* hydroxyl-terminated α-Al2O3(0001) at a bridging OH coverage of 15.3 nm⁻², C atom (bonded to 3 H and In; one of 3 alike) of intact adsorbed InMe3, coverage 0.73 per nm²: r²SCAN ΔSCF on r²SCAN+rVV10 geometries (remark: not checked against measurements) ΔBE(C 1s) vs. C bonded to 3 H and In in InMe3(g) -1.42 eV, initial-state part of the C 1s shift (relative to C bonded to 3 H and In in gaseous InMe3) -0.55 eV, final-state (screening) part of the C 1s shift (relative to C bonded to 3 H and In in gaseous InMe3) -0.87 eV
* Si, Cd_Si, charge -1, spin 1/2, about Cs symmetry, nucleus: Si with 3 Si at 2.32 to 2.35 Å and 1 Cd at 2.49 Å, 4.07 Å from the atom with the most spin, mean of 2 alike: r²SCAN on HSE06 geometries (remark: sensitive to the k-mesh; the isotropic part lacks core polarization) isotropic hyperfine interaction with the ²⁹Si nucleus -13.1 MHz, ²⁹Si dipolar hyperfine coupling T (A∥ = a_iso + 2T) -5.29 MHz
* TiCl4 on Co(0001)-(1×1)-H with H in fcc hollow sites, coverage 1.19 per nm², intact: rev-vdW-DF2 (remark: not checked against measurements) adsorption energy, negative when adsorption is favourable -0.41 eV
* adsorbed HCOO on Mo(110) with preadsorbed O at 10.7 atoms/nm², 1.12 nm² cell: RPBE//rev-vdW-DF2 (remark: the same calculation in rev-vdW-DF2 missed its lab check on clean surfaces; the layer has a lower arrangement that the search missed) formation energy relative to H2O(g), CH4(g) and H2(g) 1.31 eV, change in adsorption energy relative to the clean surface (positive = weaker binding) 0.33 eV
* the reaction SiClCH3* → CH3* + SiCl* on Si-terminated IrSi(011) (axes b < a < c): r²SCAN+rVV10//rev-vdW-DF2 (remark: not checked against measurements) reaction energy at infinite separation of the adsorbed species 0.14 eV
* amorphous In-Zn-O with In:Zn = 1:3, O atom (bonded to 4 Zn; to 1 In and 3 Zn without the defect; 3.52 Å from the defect) at an O vacancy (charge +2; the missing O was bonded to 2 In and 2 Zn; nearest metals In at 2.1 Å, Zn at 2.6 Å, Zn at 2.6 Å, In at 2.7 Å and Zn at 3.2 Å): r²SCAN (remark: not checked against measurements; a learned potential made the glass; includes a lasting rearrangement of the glass; without the cell's charged background, about 0.2 eV higher per unit of positive charge; with the core hole its sign may differ) O 1s binding energy shift in the initial-state approximation, relative to the O mean in the pristine film 0.14 eV, initial-state ΔBE(O 1s) vs. the same atom without the defect -0.01 eV
* CpH adsorbed on Si-terminated hexagonal MoSi2(10-11): optB88-vdW//rev-vdW-DF2 (remark: the same calculation in rev-vdW-DF2 missed its lab check) surface binding energy of the adsorbate, E_b (negative if bound) -1.31 eV, formation energy (reference species: CH4(g), H2(g)) 4.66 eV
* amorphous In-Zn-O with In:Zn = 1:5, Zn atom (bonded to 4 O; 3.90 Å from the defect) at an O vacancy holding two H (charge 0; as two H on metals; the missing O was bonded to 1 In and 3 Zn; nearest metals Zn at 2.0 Å, Zn at 2.1 Å, In at 2.4 Å, Zn at 2.6 Å and Zn at 2.6 Å): HSE06 on r²SCAN geometries (remark: such values missed their lab check; a learned potential made the glass) ⁶⁷Zn quadrupole coupling C_Q (eQV_zz/h) 19.2 MHz
* OH-terminated SiO2(101) (α-cristobalite, single silanols, 4.9 OH nm⁻²), etch step (*O)SiF3 + HBr(g) → *OH + SiBrF3(g) (HBr breaking the last Si-O back bond; once the site has reacted with 2 HF), 1.63 nm² cell: r²SCAN+rVV10 zero-point energy correction to the reaction energy from separated reactants to separated products 0.12 eV
* BN (F-43m), C on N's site, in its lowest form at each charge: DD-r²SCAN (remark: not checked against measurements) E(+/0) - E_VBM 0.55 eV, pressure derivative of the (+1/0) level position above the valence-band maximum -7 meV/GPa, pressure derivative of the (+1/0) level depth below the conduction-band minimum 11 meV/GPa
* disordered RuO2 layer on Ru(0001), with 3.8 OH per nm² (a model of ruthenium's native oxide) versus amorphous SiO2 with 4.1 OH per nm², initial uptake of tricarbonyl(trimethylenemethane)ruthenium after the inhibitor (dimethylamino)trimethylsilane (100 Pa; a layer with a one-molecule gap in each cell wherever it stays), precursor at 10 Pa: transition-state theory on rev-vdW-DF2//r²SCAN+rVV10 (no better than guessing on published processes) (remark: this method missed its lab check on sticking probabilities; first steps on ideal surfaces, not a film's selectivity; one patch of a glass that a learned potential made; the limits are for a further step that takes 1 s or no time; the reference surface relaxed to a lower form; the slab has a lower form; this approach missed its lab check on selectivity; uptake on SiO2 is rough; uptake on oxidised Ru is rough) log₁₀ of uptake rate on oxidized Ru over SiO2 (lower limit, 250 °C) 2.6, upper end of the estimated range of log10 of the oxidized Ru to SiO2 uptake rate ratio at 250 °C 5.1
* gaseous BMe2(NHtBu), name: (tert-butylamino)dimethylborane: ωB97M-V without VV10//ωB97X-D3(BJ) molecular dipole moment 1.38 D
* sulfur at the Σ7 (321)[-111] symmetric tilt grain boundary in fcc copper, substituting on the most compressed Cu site, one solute atom per 0.96 nm²: r²SCAN (remark: this method missed its lab check) ΔE_seg (bulk Cu substitutional reference, negative = exothermic segregation) -1.09 eV
* vacancy-compensated Y-doped Pca2₁ HfO2, Y on 12.5% of cation sites and vacancies on 3.12% of O sites, stress-free, one quasi-random Hf28Y4O62 cell: r²SCAN+rVV10 (remark: not checked against measurements) B_VRH 212 GPa, Hill average of the shear modulus, μ_H 93 GPa
* gaseous NbO(OH), name: hydroxooxoniobium: ωB97M-V//ωB97X-D3(BJ) (remark: a ground state's spin is unsure; spin-contaminated) anion energy change on optimisation from the neutral molecule's geometry -0.13 eV
* the reaction CH3C(O)2CHC(CH3)O* → CH3C(CH)O* + CH3C(O)O* on Rh(111): r²SCAN+rVV10//rev-vdW-DF2 (remark: not checked against measurements; the slab's lower magnetic state isn't used) reaction energy at infinite separation of the adsorbed species -1.46 eV
* Ca-substituted perovskite SrTiO3 (4 Ca on Sr sites per 8 formula units), one quasi-random cell, (001) film clamped to the lattice of SrMoO3, space group Pm, pseudocubic axes a ≤ b: PBEsol on r²SCAN+rVV10 geometries (remark: this method missed its lab check; for one orientation of the dopants) optical dielectric constant along the a axis 5.27, relative permittivity at optical frequencies for E ∥ b 5.54, optical-frequency dielectric constant for E ∥ c 5.86
* amorphous ZrO2 network, one Kr atom, at one cell's lowest site, centred 1.62 Å from the nearest atom of the undisturbed glass, closest contact Kr to O 2.70 Å: rev-vdW-DF2 on r²SCAN+rVV10 geometries (remark: not checked against measurements; a learned potential made the glass; bonds of the glass change) E_sol (vs. free gas, < 0 if bound) 2.51 eV
* HfCp(NMe2)3 adsorbed on W(110), with half a layer of O in threefold hollows (2×1), coverage 0.88 per nm², intact: r²SCAN+rVV10 (remark: at best metastable, as a reacted form is lower in r2SCAN+rVV10) net atoms-in-molecules (Bader) charge on the adsorbate 0.27 e, adsorbate-induced work function change -1.62 eV
* KTaO3 in its perovskite form, (001) film at +3% biaxial strain, space group Amm2, pseudocubic axes a ≤ b: LDA (remark: the same calculation in r2SCAN+rVV10 missed its lab check; the cell is polar, so this may be a frozen ferroelectric's response; r2SCAN+rVV10 missed a lab check of how strain shifts anatase's soft mode; the soft mode is very sensitive to the pseudopotentials) soft-mode wavenumber along a 204 cm^-1, soft phonon frequency for polarization along b 204 cm^-1, c-axis soft-mode frequency 232 cm^-1, fractional soft-mode contribution to ε_ion along a 0.42, soft-mode fraction of the ionic dielectric constant along b 0.42, Δε_soft/ε_ion along c 0.87
* Er-doped monoclinic HfO2 (P21/c) with Er on 12.5% of cation sites and charge-compensating vacancies on 3.12% of O sites, stress-free, one quasi-random Hf28Er4O62 cell: r²SCAN+rVV10 average dynamical charge of Er, Born (transverse) 3.87 e, average dynamical charge of Hf, Born (transverse) 5.07 e, average dynamical charge of O, Born (transverse) -2.54 e
* Mg2Ga5 (No. 139), r2SCAN structure: GGA-PBEsol a-axis ρ₀λ figure of merit in the constant-mean-free-path approximation 15.2 ×10⁻¹⁶ Ω m², product of bulk resistivity and electron mean free path for current along c, with constant mean free path 26.9 ×10⁻¹⁶ Ω m², resistivity × mean free path (constant MFP, based on direction-averaged conductivity) 17.7 ×10⁻¹⁶ Ω m²
* freestanding (100)-oriented antipolar Pbca HfO2 thin film with a thickness of 6 cation layers, indexed on a 10.0 × 5.2 × 5.0 Å cell, with 1 × (O added as a peroxide) on each face per 26 Å² cell: one-shot HSE06 on r²SCAN+rVV10 orbitals and geometries (remark: not checked against measurements) surface energy σ (mean of both faces, relative to the crystal and free O2 at 0 K) 2.11 J/m², total energy referenced to the bulk monoclinic (P21/c) crystal and isolated O2 molecules at T = 0 K 633.3 meV per cation, ΔE_bulk of the parent phase relative to the m-phase (P21/c) 56.9 meV per cation, adsorption energy per O atom as peroxide, relative to the bare film and O2 (negative if favorable) 0.245 eV, ionization energy shift with respect to the bare film (referenced to the bulk band edge, average of both faces) -0.04 eV
* the gas-phase reaction As(SiMe3)Cl2 → AsCl2 + SiMe3: ωB97M-V//PBE0-D3(BJ) BDE at 298 K 268.7 kJ mol⁻¹, ΔG (298 K, 1 bar) 216 kJ mol⁻¹, ΔG (500 K, 1 bar) 179 kJ mol⁻¹, ΔG (700 K, 1 bar) 142 kJ mol⁻¹
* non-crystalline InGaZnO4 with 6.9 surface OH groups per square nanometer, reaction O-H* + HfCl4 → O-HfCl3* + HCl, 1.16 nm² cell, gas at 10 Pa: transition-state theory on r²SCAN+rVV10 (remark: this method missed its lab check on sticking probabilities; one patch of a glass that a learned potential made; the slab has a lower form) log10 of the backward rate constant (s⁻¹) at 250 °C 10.9, base-10 logarithm of the reactive sticking coefficient, 250 °C 0.0
* O vacancy with added F near the amorphous SiO2/amorphous InGaZnO4 interface, 2.2 Å into the amorphous InGaZnO4 from interface 2: HISS (remark: one site in one model; not checked against measurements) F binding energy at fixed charge state q = +1 (free-atom reference, positive = bound) 5.67 eV, binding energy of F relative to a free F atom (positive if bound), Fermi level at the CBM of amorphous InGaZnO4 4.84 eV
* rutile TiO2 with 2 Al for Ti and 1 O vacancy in 16 formula units, lowest arrangement found, (101) film clamped to the lattice of SnO2, space group P1, the ideal rutile cell's axes, single domain at 0 K and fixed strain: LDA (remark: the same calculation in r2SCAN+rVV10 missed its lab check; the rutile cell can't hold a distortion that may lower it; for one orientation of the dopants; undoped rutile TiO2 comes out much too soft) minimum eigenvalue of the total (electronic + ionic) dielectric tensor 31.3, second-largest principal static dielectric constant 81.1, ε_static (largest eigenvalue) 209
* amorphous In-Ga-Zn-O (In:Ga:Zn = 10:1:1), O atom (neighbours In at 2.07 Å (which has 5 O), In at 2.19 Å (5 O), In at 2.29 Å (5 O), In at 2.43 Å (6 O); 3.05 Å from the defect) at an O vacancy holding one H (charge -1; as H on metal; the missing O was bonded to 4 In; nearest metals In at 1.7 Å, In at 1.9 Å, In at 2.2 Å, In at 3.1 Å and In at 3.7 Å): r²SCAN (remark: not checked against measurements; a learned potential made the glass; it may ionize in a larger cell; metals trap two of the electrons, and in HSE06 such forms are almost never as stable as charge +1; without the cell's charged background, about 0.2 eV higher per unit of positive charge; with the core hole its sign may differ) O 1s binding energy shift in the initial-state approximation, relative to the O mean in the pristine film 0.31 eV, initial-state ΔBE(O 1s) vs. the same atom without the defect -0.42 eV
* Hf single atom on defective free-standing 1H-MoS2 monolayer with a four-atom vacancy (1 Mo + 3 neighbouring S) cut from the upper side, where it lands from below: r²SCAN+rVV10 (remark: this method missed its lab check) vertical displacement from the sheet midplane, upward positive -0.17 Å
* the reaction SiH2CH3* → CH3* + SiH2* on Si-terminated TaSi2(10-12): optB88-vdW//rev-vdW-DF2 (remark: the same calculation in rev-vdW-DF2 missed its lab check) activation energy from the adsorbed reactant 0.94 eV
* loss of F⁻ from GeF(NH2) on gas-phase electron attachment to leave neutral Ge(NH2): B2GP-PLYP-D3(BJ)//ωB97X-D3(BJ) (remark: not checked against measurements) thermodynamic threshold energy at 0 K 2.14 eV
* F-terminated wurtzite ZnO(10-10) with 11.9 F/nm², reaction Zn(OiPr)* + F* + iPrOH(g) → Zn(OiPr)2* + HF(g) at a top Zn atom (originally bonded to 4 F and 1 O), 1.34 nm² cell: ωB97M-V//r²SCAN+rVV10 (remark: not checked against measurements; the surface is metastable, as it has a lower form) reaction energy of the ligand uptake step -0.04 eV